Computed values

At the HISS + transition-state theory with r2SCAN prefactors level, H interstitial in an amorphous Sn-Zn mixed oxide (Sn:Zn = 1:1 by moles of metal) (155-atom supercell, sample 3) (remark: a learned potential made the glass; the activation energy is too high, to judge by measurements on In-Ga-Zn oxides) shows a log10 of the effective defect diffusivity in cm²/s at 100 °C, Fermi level at the conduction band minimum, including trapping at charge -1 of -19.0, a log10 of the effective defect diffusivity in cm²/s at 200 °C, Fermi level at the conduction band minimum, including trapping at charge -1 of -15.3, a log10 of the effective defect diffusivity in cm²/s at 300 °C, Fermi level at the conduction band minimum, including trapping at charge -1 of -12.8 and a log10 of the effective defect diffusivity in cm²/s at 400 °C, Fermi level at the conduction band minimum, including trapping at charge -1 of -11.1.
According to DD-PBE0 + transition-state theory with r2SCAN prefactors, interstitial hydrogen in amorphous indium tin zinc oxide (In:Sn:Zn = 1:1:1) (150-atom supercell, sample 2) (remark: a learned potential made the glass; the activation energy is too high, to judge by measurements on In-Ga-Zn oxides) has a log10 diffusion coefficient (cm²/s) of the defect with charge +1 at T = 100 °C of -20.1, a log10 diffusion coefficient (cm²/s) of the defect with charge +1 at T = 200 °C of -16.4, a log10 diffusion coefficient (cm²/s) of the defect with charge +1 at T = 300 °C of -14.0 and a log10 diffusion coefficient (cm²/s) of the defect with charge +1 at T = 400 °C of -12.3.
At the HISS + transition-state theory with r2SCAN prefactors level, an O vacancy in amorphous In-Ga-Zn oxide (In:Ga:Zn = 3:1:1) (168-atom sample no. 1) (remark: a learned potential made the glass; not checked against measurements) shows a log10 diffusion coefficient (cm²/s) of the defect with charge +2 at T = 100 °C of -23.0 and a log10 diffusion coefficient (cm²/s) of the defect with charge +2 at T = 200 °C of -18.3.
According to HSE06 (relaxed in HSE06) + transition-state theory with r2SCAN prefactors, interstitial hydrogen in amorphous indium gallium zinc oxide (In:Ga:Zn = 2:3:1) (174-atom supercell, sample 5) (remark: a learned potential made the glass; the activation energy is too high, to judge by measurements) has a log10 diffusion coefficient (cm²/s) of the defect with charge +1 at T = 100 °C of -22.0.
At the HSE06 (relaxed in HSE06) + transition-state theory with r2SCAN prefactors level, H interstitial in an amorphous In-Sn mixed oxide (In:Sn = 5:1 by moles of metal) (155-atom supercell, sample 2) (remark: a learned potential made the glass; the activation energy is too high, to judge by measurements on In-Ga-Zn oxides) shows a log10 diffusion coefficient (cm²/s) of the defect with charge +1 at T = 100 °C of -20.6, a log10 diffusion coefficient (cm²/s) of the defect with charge +1 at T = 200 °C of -16.6, a log10 diffusion coefficient (cm²/s) of the defect with charge +1 at T = 300 °C of -14.1 and a log10 diffusion coefficient (cm²/s) of the defect with charge +1 at T = 400 °C of -12.3.
At the HSE06 (relaxed in HSE06) + transition-state theory with r2SCAN prefactors level, oxygen vacancy in amorphous mixed Ga–Zn oxide, metal ratio Ga:Zn = 5:1 (174-atom supercell, sample 4) (remark: a learned potential made the glass; not checked against measurements; corrected for the glass's own relaxation) shows a log10 diffusion coefficient (cm²/s) of the defect with charge +2 at T = 100 °C of -23.6, a log10 diffusion coefficient (cm²/s) of the defect with charge +2 at T = 200 °C of -19.0, a log10 diffusion coefficient (cm²/s) of the defect with charge +2 at T = 300 °C of -16.0 and a log10 diffusion coefficient (cm²/s) of the defect with charge +2 at T = 400 °C of -13.9.
At the r2SCAN + transition-state theory level, interstitial H in amorphous In-Ga-Zn oxide (In:Ga:Zn = 2:1:2) (161-atom sample no. 6) (remark: a learned potential made the glass; the activation energy is too high, to judge by measurements) shows a log10 diffusion coefficient (cm²/s) of the defect with charge +1 at T = 100 °C of -16.9, a log10 diffusion coefficient (cm²/s) of the defect with charge +1 at T = 200 °C of -13.6, a log10 diffusion coefficient (cm²/s) of the defect with charge +1 at T = 300 °C of -11.4 and a log10 diffusion coefficient (cm²/s) of the defect with charge +1 at T = 400 °C of -9.9.
According to HSE06 (relaxed in HSE06) + transition-state theory with r2SCAN prefactors, H interstitial in an amorphous In-Zn mixed oxide (In:Zn = 2:1 by moles of metal) (168-atom supercell, sample 8) (remark: a learned potential made the glass; the activation energy is too high, to judge by measurements; corrected for the glass's own relaxation) has a log10 diffusion coefficient (cm²/s) of the defect with charge +1 at T = 100 °C of -17.1, a log10 diffusion coefficient (cm²/s) of the defect with charge +1 at T = 200 °C of -13.6, a log10 diffusion coefficient (cm²/s) of the defect with charge +1 at T = 300 °C of -11.4 and a log10 diffusion coefficient (cm²/s) of the defect with charge +1 at T = 400 °C of -9.8.
According to r2SCAN + transition-state theory, interstitial hydrogen in amorphous indium hafnium zinc oxide (In:Hf:Zn = 3:1:2) (145-atom supercell, sample 5) (remark: a learned potential made the glass; the activation energy is too high, to judge by measurements on In-Ga-Zn oxides) has a log10 diffusion coefficient (cm²/s) of the defect with charge +1 at T = 100 °C of -19.1, a log10 diffusion coefficient (cm²/s) of the defect with charge +1 at T = 200 °C of -15.4, a log10 diffusion coefficient (cm²/s) of the defect with charge +1 at T = 300 °C of -13.0 and a log10 diffusion coefficient (cm²/s) of the defect with charge +1 at T = 400 °C of -11.3.
According to HSE06 (relaxed in HSE06) + transition-state theory with r2SCAN prefactors, H interstitial in an amorphous In-Zn mixed oxide (In:Zn = 5:1 by moles of metal) (174-atom supercell, sample 3) (remark: a learned potential made the glass; the activation energy is too high, to judge by measurements; corrected for the glass's own relaxation) has a log10 of the effective defect diffusivity in cm²/s at 400 °C, Fermi level at the conduction band minimum, including trapping at charge -1 of -9.3.
At the HSE06 + transition-state theory with r2SCAN prefactors level, H interstitial in an amorphous Ga-Zn mixed oxide (Ga:Zn = 1:2 by moles of metal) (156-atom supercell, sample 5) (remark: a learned potential made the glass; the activation energy is too high, to judge by measurements) shows a log10 diffusion coefficient (cm²/s) of the defect with charge +1 at T = 100 °C of -19.7, a log10 diffusion coefficient (cm²/s) of the defect with charge +1 at T = 200 °C of -15.9 and a log10 diffusion coefficient (cm²/s) of the defect with charge +1 at T = 300 °C of -13.4.
At the HISS + transition-state theory with r2SCAN prefactors level, interstitial H in amorphous In-Ga-Zn oxide (In:Ga:Zn = 5:1:3) (mean over samples) (remark: a learned potential made the glass; the activation energy is too high, to judge by measurements) shows a log10 diffusion coefficient (cm²/s) of the defect with charge +1 at T = 100 °C of -20.0, a log10 diffusion coefficient (cm²/s) of the defect with charge +1 at T = 200 °C of -16.0, a log10 diffusion coefficient (cm²/s) of the defect with charge +1 at T = 300 °C of -13.4 and a log10 diffusion coefficient (cm²/s) of the defect with charge +1 at T = 400 °C of -11.6.